## Rb2AgBr3 (Pnma, orthorhombic)
HSEsol results
net magnetic moment μ: 0.00 μB/atom